Computed values

DFT-PBEsol run on α-Cu3V2O8, Be atom occupying a Cu lattice site (5-fold site), 1 in 6 (remark: doubtful: the moment doesn't fit the electron count, so bands are partly filled on this k-mesh) finished: DOS within ~0.4 eV of E_F = 0.282 states/eV per atom, spin polarisation in the vicinity of the Fermi level = -34.04 %, net μ_spin per cell = 2.67 μ_B, highest spin moment of any atom = 0.530 μ_B
r²SCAN+SOC run on MgCuO2 [Cmme] finished: DOS within ~0.4 eV of E_F = 0.270 states/eV per atom
rev-vdW-DF2 run on Sr2NiPt5Ga8 [I4/mmm], close pair (remark: doubtful) finished: DOS within ~0.4 eV of E_F = 0.447 states/eV per atom
r²SCAN+SOC run on TiTa2Ru6Al3 [P-3m1], neutral Ta vacancy, 36-atom cell finished: DOS within ~0.4 eV of E_F = 0.616 states/eV per atom